| Crystal | System | Method | Isotropic hyperfine parameter A<sub>iso</sub> of ¹⁴N [MHz] | b(¹⁴N) in A∥ = a + 2b [MHz] | Quadrupolar coupling constant C<sub>Q</sub> for nitrogen-14 [MHz] | Local spin population from Voronoi analysis [electrons] |
|---|---|---|---|---|---|---|
| β-Si<sub>3</sub>N<sub>4</sub> | Ti<sub>Si</sub>-V<sub>N</sub>, charge 0, spin 1/2, on the N site with 3 Si at a mean 1.73 Å, about Cs symmetry, nucleus: N with 3 Si at 1.73 to 1.75 Å, 3.51 Å from the atom with the most spin, mean of 2 alike | PBEsol on HSE06 geometries | 5.90 | 1.14 | -2.21 | 0.022 |